Computed values

gas-phase ligand-exchange reaction InH$_{2}$Cl + AlH$_{3}$ → InH$_{3}$ + AlH$_{2}$Cl | ωB97X-D3(BJ) | r(In–Cl) of the reacting bond in the first reactant 2.33 angstrom | In-Cl Mayer BO (reacting bond, reactant 1) 0.96 | Hirshfeld partial charge on the In atom of the first reactant 0.55 e | separation between the Al and H atoms of the second reactant's reacting bond 1.59 angstrom | Al–H Mayer bond order in the second reactant (reacting bond) 0.95 | Hirshfeld charge on Al in the second reactant 0.49 e